Computed values

[r2SCAN molecular dynamics] bare Si(111), with adatoms and rest atoms (2×2), recoil ejection of Si from the surface, outermost silicon atom, bonded to 4 Si neighbors in the surface, launched outward along the normal with 6.834 eV, 1.54 nm² surface cell at 0 K, one trajectory: outward z-displacement of Si at time 8.04 fs = 0.54 Å, outward z-displacement of Si at time 17.19 fs = 1.07 Å, outward z-displacement of Si at time 26.39 fs = 1.51 Å, outward z-displacement of Si at time 40.66 fs = 2.04 Å, outward z-displacement of Si at time 59.53 fs = 2.56 Å, outward z-displacement of Si at time 82.85 fs = 3.07 Å